{"compound": "SnGe4", "space_group": "Cm", "system": "neutral Sn vacancy, 30-site supercell", "method": "PBEsol", "mean outward shift of the defect site's first shell of neighbours [Å]": -0.514, "largest shift of a host atom [Å]": 0.603}
{"compound": "LaGd3O6", "space_group": "Pm", "system": "neutral Gd vacancy (site 2 of 3), 30-atom cell", "method": "PBE", "mean outward shift of the defect site's first shell of neighbours [Å]": 0.270, "largest shift of a host atom [Å]": 0.466}
{"compound": "RhNiAs", "space_group": "P4/nmm", "system": "neutral Ni vacancy, 24-site supercell", "method": "PBEsol", "mean outward shift of the defect site's first shell of neighbours [Å]": -0.039, "largest shift of a host atom [Å]": 0.062}
{"compound": "Al2AsSb", "space_group": "R3m", "system": "neutral As-on-Al antisite (next to 3 As and 1 Sb), 28-site supercell", "method": "PBE", "mean outward shift of the defect site's first shell of neighbours [Å]": 0.131, "largest shift of a host atom [Å]": 0.180}
{"compound": "Sc4In3N7", "space_group": "Cm", "system": "neutral Sc-on-In antisite (site 3 of 3), 42-atom cell", "method": "PBEsol", "mean outward shift of the defect site's first shell of neighbours [Å]": -0.042, "largest shift of a host atom [Å]": 0.067}
{"compound": "hexagonal Ni3Sn", "system": "neutral Ni vacancy, 24-site supercell", "method": "PBE", "mean outward shift of the defect site's first shell of neighbours [Å]": -0.015, "largest shift of a host atom [Å]": 0.079}
{"compound": "α-LiAlO2", "space_group": "R-3m", "system": "neutral Li vacancy, 64-atom cell", "method": "PBEsol", "mean outward shift of the defect site's first shell of neighbours [Å]": 0.046, "largest shift of a host atom [Å]": 0.090}
{"compound": "ZrTiNbN3", "space_group": "Imm2", "system": "neutral Ti vacancy, 30-site supercell", "method": "PBEsol", "mean outward shift of the defect site's first shell of neighbours [Å]": 0.100, "largest shift of a host atom [Å]": 0.133}
{"compound": "PtPd2NiSi4", "space_group": "Pm", "system": "neutral Pd-on-Pt antisite (site 2 of 2), 32-atom cell", "method": "PBEsol", "mean outward shift of the defect site's first shell of neighbours [Å]": -0.005, "largest shift of a host atom [Å]": 0.024}
{"compound": "SnSi4C5", "space_group": "Cm", "system": "neutral Si vacancy (site 3 of 4), 30-site supercell", "method": "PBEsol", "mean outward shift of the defect site's first shell of neighbours [Å]": 0.220, "largest shift of a host atom [Å]": 0.242}
{"compound": "In2PAs", "space_group": "Pm", "system": "neutral As vacancy (site 2 of 3), 24-site supercell", "method": "PBEsol", "mean outward shift of the defect site's first shell of neighbours [Å]": -0.207, "largest shift of a host atom [Å]": 0.682}
{"compound": "Ta2BP", "space_group": "R-3m", "system": "neutral Ta vacancy, 28-atom cell", "method": "r²SCAN", "mean outward shift of the defect site's first shell of neighbours [Å]": 0.026, "largest shift of a host atom [Å]": 0.114}
{"compound": "Hg2SSe", "space_group": "P-4m2", "system": "neutral S vacancy, 32-site supercell", "method": "r²SCAN", "mean outward shift of the defect site's first shell of neighbours [Å]": -0.055, "largest shift of a host atom [Å]": 0.820}
{"compound": "Ta2NbSi6", "space_group": "C222", "system": "neutral Nb-on-Ta antisite, 36-site supercell", "method": "PBE", "mean outward shift of the defect site's first shell of neighbours [Å]": -0.003, "largest shift of a host atom [Å]": 0.005}
{"compound": "HfTiSe4", "space_group": "P-3m1", "system": "neutral Ti vacancy, 24-site supercell", "method": "r²SCAN+D3(BJ)", "mean outward shift of the defect site's first shell of neighbours [Å]": 0.023, "largest shift of a host atom [Å]": 0.100}
{"compound": "TaMoS2Se2", "space_group": "P3m1", "system": "neutral Se-on-Mo antisite, 24-atom cell", "method": "PBE+D3(BJ)", "mean outward shift of the defect site's first shell of neighbours [Å]": 0.109, "largest shift of a host atom [Å]": 0.198}